* KLiRhF6(11-20) surface (P312, trigonal), 10.5 Å slab: PBEsol work function 6.84 eV